Formula; Symmetry; System; Method; Energy of formation [eV/atom]; lab value
Hf3Ta2Ge2As2; Pnma, No. 62; -; r2SCAN meta-GGA; -0.65; -
Na3PtAg2Sn3; P-62m, No. 189; non-spin-polarized; r2SCAN meta-GGA; -0.28; -
Sc7O6N2; P-1, No. 2; -; r2SCAN meta-GGA; -3.16; -
YNi3; P3m1; -; r2SCAN meta-GGA; -0.31; -
LaGaO3; P4/mbm; -; r2SCAN meta-GGA; -2.94; -
Sr2FeAlO5; Ima2, No. 46; -; r2SCAN+U; -2.88; -
WC-type NbN; P-6m2; -; r2SCAN meta-GGA; -1.33; NbN (phase not stated): formation enthalpy = -59 kcal/mol (298 K)
LiCu4Sb; F-43m, No. 216; -; DFT (PBEsol); -0.12; -
LiCu2SbO4; C2/c, No. 15; -; r2SCAN meta-GGA; -1.30; -
CrB; Cmcm, No. 63; -; r2SCAN meta-GGA; -0.42; formation enthalpy = -75.4 kJ/mol (orthorhombic)
Ag2Mg2AlV3O12; Cc; -; DFT (PBEsol); -2.24; -
ScHfTiC2; P-3m1, No. 164; -; r2SCAN meta-GGA; -0.78; -